Simulation summary

At the r²SCAN with half a core hole level, an O atom (neighbours Zn at 1.94 Å (which has 4 O), Zn at 1.95 Å (5 O), Zn at 1.97 Å (4 O), In at 2.08 Å (6 O)) in amorphous mixed oxide of indium, gallium and zinc in the atomic proportions 1:3:6 (undefected host, quenched structure no. 2, broadening width 1 eV, energies corrected to reproduce the experimental peak in ZnO) (remark: not checked against measurements; a learned potential made the glass) shows an O K-edge XAS peak cross-section (1st of 2 peaks) of 1.05 Mb and an O K-edge absorption cross section at the 2nd of 2 peaks of 1.24 Mb.

At the HSE06-D3//r²SCAN+rVV10 level, PhSH adsorbed on amorphous SiO2 with 4.1 OH per nm² (coverage 0.69 per nm², intact) (remark: the same calculation in r2SCAN+rVV10 missed its lab check; one small patch, and a learned potential made the glass; the surface is metastable, as it has a lower form) shows an adsorption energy, defined as E(adsorbate/surface) − E(surface) − E(free adsorbate) of -1.11 eV.

At the PBEsol ΔSCF on r²SCAN+rVV10 geometries level, a surface O atom (bonded to 3 Hf, and to Mo of the adsorbate; 1.2 Å below the adsorbate-free surface's top heavy atom) beside the adsorbed product of the step O-MoF5* + H2O → O-MoF4(OH)* + HF (earlier: MoF6 binds at O-H and loses F as HF) on OH-terminated m-HfO$_2$($\bar{1}$11) (terminal OH: 2.3 nm⁻², bridging OH: 2.3 nm⁻²) (areal coverage of 0.76 per square nanometer) (remark: its lab check passed, but had no case like this; the product may have lower forms) shows an O 1s binding energy (referenced to the vacuum level of the adsorbate-free surface, calibrated to one measured line) of 536.10 eV and an E$_B$(O 1s) − E$_B$(substrate O 1s) of 0.75 eV.

According to ωB97M-V//ωB97X-D3(BJ), gaseous Sc(OH)2 (name: dihydroxoscandium) has a Sc 4s character of the excess-electron orbital in the relaxed anion of 66 %, a Sc 3d character of the excess-electron orbital in the relaxed anion of 15 %, a fraction of the relaxed anion's excess-electron orbital outside the occupied free-atom shells of 17 % and an excess-electron orbital RMS radius (optimised anion) of 2.6 Å.

At the optB88-vdW//rev-vdW-DF2 level, the reaction SiH4* + Cl* → SiH3* + HCl* on Si-terminated C54-TiSi2(111) (remark: the same calculation in rev-vdW-DF2 missed its lab check; a pose with a barely broken bond is lower) shows an activation energy relative to the separately adsorbed reactants of 1.04 eV.

At the LAK on r²SCAN geometries level, a Zn atom (bonded to 4 O; 3.68 Å from the defect) at interstitial H (charge -1; as a hydroxyl; nearest metals Zn at 2.3 Å, Zn at 2.4 Å, Zn at 2.5 Å, In at 2.8 Å and Zn at 3.0 Å) in amorphous In-Zn oxide (In:Zn = 1:2) (remark: such values missed their lab check; a learned potential made the glass; metals trap two of the electrons, and in HSE06 such forms are almost never as stable as charge +1) shows a ⁶⁷Zn NQCC (C_Q) of 28.8 MHz.

According to harmonic transition-state theory on optB88-vdW//rev-vdW-DF2, the reaction Ru(CH3C(CH)C(CH2)CH3)(CO)3* → Ru(CO)3* + CH3C(CH)C(CH2)CH3* on Ru/Si-terminated CsCl-type RuSi(110) (remark: the same calculation in rev-vdW-DF2 missed its lab check on barriers; the barrier may be too low, as DFT didn't follow the whole path) has a log10 of the forward rate coefficient in s⁻¹ at 200 °C of 8.9, a log10 of the forward rate coefficient in s⁻¹ at 300 °C of 9.6, a log10 of the forward rate coefficient in s⁻¹ at 400 °C of 10.1 and a log10(k$_{rev}$/s⁻¹) at 300 °C, per site at unit coverages of 6.4.

At the PBE0-D3(BJ)//ωB97X-D3(BJ) level, the CH$_2$I + CH$_3$ dissociation channel of the isolated C$_2$H$_5$I molecule (parent molecule: iodoethane) (remark: not checked against measurements) shows a bond dissociation energy at 0 K of 3.72 eV.